SevenNet-l3i5 (machine-learned potential) predicts that K6Fe2O5 [Cm] (+1.6% uniaxial strain along [001]) has an elastic strain energy of 0.461 meV per atom and a uniaxial tensile stress (negative in compression) of 0.430 GPa. PET-MAD-S 1.6 (machine-learned potential) predicts that Co3Ir2Si5 [C2/m, #12] (+0.8% [100] uniaxial strain) has an elastic strain energy of 0.403 meV per atom and a uniaxial tensile stress (negative in compression) of 1.363 GPa. BEEF-vdW gives Hf2Zr2Se7Te [Pm, #6] (+0.75% [100] uniaxial strain) an elastic strain energy of 0.423 meV per atom and a uniaxial tensile stress (negative in compression) of 0.659 GPa. DFT (PBEsol) gives PtHgF6 [R-3, #148] (+1.6% [0001] uniaxial strain) an elastic strain energy of 0.272 meV per atom and a uniaxial tensile stress (negative in compression) of 0.415 GPa. rigid-ion Morse (force field) gives triclinic CaGe2O5 (ε_biax = +3% in the (010) plane, all other strains zero) (remark: doubtful) an elastic strain energy of 22.05 meV per atom and an average in-plane stress (σxx + σyy)/2 (tensile > 0) of 9.315 GPa. Vashishta (force field) gives SiO2 (silica) [P6_322, #182] (-2.4% [11-20] uniaxial strain) (remark: doubtful: the cells may differ in a second way, such as a distortion that only some of them made, so their differences needn't come from the stated change) an elastic strain energy of 0.223 meV per atom and a uniaxial tensile stress (negative in compression) of -1.084 GPa. rev-vdW-DF2 predicts that AuCl3 (gold(III) chloride) [P2_1/c, #14] ((001) plane strained biaxially by +0.5%) has an elastic strain energy of -0.041 meV per atom and an average in-plane stress (σxx + σyy)/2 (tensile > 0) of 0.072 GPa. PET-OMat-S (machine-learned potential) gives SnMg2F6 [P-62m] (-1% uniaxial strain along [0001]) an elastic strain energy of 0.359 meV per atom and a uniaxial tensile stress (negative in compression) of -0.808 GPa.